Computed values

Compound  Symmetry  Case  Functional  Remark  Result  experimental value
monoclinic Ag  C2/m, no. 12  Vac_Ag× defect (site 1 of 2), 27-atom supercell, elemental reference states  GGA-PBEsol  doubtful  formation enthalpy 0.9 eV  -
Cd3SSeTe  Imm2  -  revTPSS  -  theoretical electronic band gap 0.6 eV  -
LaYTa2O8  C2  neutral Y-on-Ta antisite (site 1 of 2), 24-atom cell  RPBE  -  theoretical largest spacing between adjacent energy levels near the Fermi level 3.935 eV; theoretical gap between the highest occupied and lowest unoccupied levels 0.056 eV  -
monoclinic MgO₆Si₂Zn  Cm, no. 8  -  GGA-PBEsol  doubtful: the cell and its end members may not have kept one structure  MgSiO₃–ZnSiO₃ mixing energy (C2/m endmembers as reference) 10.41 meV atom⁻¹  -
wurtzite AlN  P63mc  (10-10) surface, 13.6 Å film  GGA-PBEsol  -  theoretical smallest direct gap 2.785 eV  bulk AlN (wurtzite, P63mc): band gap 6.0 eV (300 K)
orthorhombic IIn(0 0 1)  Cmcm, no. 63  9.4 Å thick  GGA-PBEsol  -  electron affinity 3.6 eV  -
rhombohedral Li₂MgMnPd₄  R-3m, no. 166  In_Pd defect (next to 4 Li, 1 Mg, 3 Mn and 6 Pd), with 25% indium  RPBE  -  electronic DOS in a window of about ±0.4 eV centered on the Fermi energy 0.438 states/eV per atom; electron spin polarization in an energy window around EF -17.05 %; total magnetic moment per cell 3.931 μB; highest spin magnetic moment among all atomic sites 3.558 μB  -
MoSi4C5  R3m  neutral C-on-Si antisite (site 4 of 4), 40-atom cell  GGA-PBEsol  -  electronic DOS in a window of about ±0.4 eV centered on the Fermi energy 0.197 states/eV per atom  -
zinc-blende CSn  -  -  PET-OMAD-S (machine-learned potential)  -  volume per atom 16 A^3/atom  -
tetragonal AsCCsY₂  P4mm, no. 99  Ca_Y defect, 12.5% Ca-doped, at a (001) biaxial strain of +1% (ordered structure's axes)  PBE0  -  theoretical largest spacing between adjacent energy levels near the Fermi level 1.192 eV; theoretical gap between the highest occupied and lowest unoccupied levels 0.000 eV  -
InGa2Sb3  Cm  (010) surface, 20.2 Å film  GGA-PBE  -  surface formation energy 0.4 J/m^2  -
ilmenite-type LiNbO₃  R-3, no. 148  -  GGA-PBEsol  -  VRH shear modulus G 44.00 GPa; Hill-averaged Young's modulus 113.1 GPa; C11 219.0 GPa; C12 103.9 GPa; C13 21.83 GPa; C33 122.8 GPa  LiNbO3 (R3c): shear modulus 68 GPa, Young's modulus 170 GPa
cubic Al₃Co  Pm-3m, no. 221  -  DFT-LDA  -  formation energy per atom -0.2 eV atom⁻¹  Al3Co (phase not stated): formation enthalpy -36.4 kcal/mol, or -0.395 eV/atom (298 K)
hexagonal PW(11-20)  P-6m2, no. 187  6.4 Å thick  DFT-LDA  -  WF 4.9 eV  -
monoclinic CdMgS₃SeZn₂  Cm, no. 8  -  DFT-LDA  doubtful  maximum zone-centre vibrational frequency of the computational cell 353.6 cm^-1  -
monoclinic AlAs₅Ga₂In₂  Cm, no. 8  -  GGA-PBEsol  -  theoretical smallest direct gap 0.203 eV  -
monoclinic GeO₈SiZr₂  Pm, no. 6  -  vdW-DF2  -  formation energy per atom -2.8 eV atom⁻¹  -
trigonal B₄N₃P  P3m1, no. 156  -  GGA-PBEsol  -  lowest q = 0 optical phonon frequency ν_opt (minus sign if imaginary) 217.0 cm^-1  -
monoclinic AlB₂GaW₂  C2, no. 5  Zn_Al defect, 1 of 5 replaced  r²SCAN  -  electronic DOS in a window of about ±0.4 eV centered on the Fermi energy 0.189 states/eV per atom  -
cubic CdIn₄MgO₈  F-43m, no. 216  -  GGA-PBEsol  doubtful: it includes the strain energy of another functional's geometry  MgIn₂O₄–CdIn₂O₄ mixing energy (Fd-3m endmembers as reference) 7.803 meV atom⁻¹  -
monoclinic CuInO₂  C2/m, no. 12  Zn_Cu defect, +0.75% biaxial strain in the (11-20) plane, 1/9 doping  r²SCAN  -  ΔE_sub -0.1 eV  -
orthorhombic CdCl₂(0 0 1)  Pnnm, no. 58  5.8 Å thick  r²SCAN  -  theoretical electronic band gap 3.1 eV  bulk CdCl2 (phase not stated): band gap 6.7 eV (35 K, approximate, onset of interband transition above exciton peak, reflectance)
ZrVS2Se2  Pm  sheet, 1 layer  PBE+D3(BJ)  -  total magnetic moment per atom 0.2 μ_B/atom  -
orthorhombic O₅Ta₂  Cmmm, no. 65  -  DFT-LDA  -  lattice constant a 3.802 Å; b 12.90 Å; c-axis lattice parameter 3.831 Å  -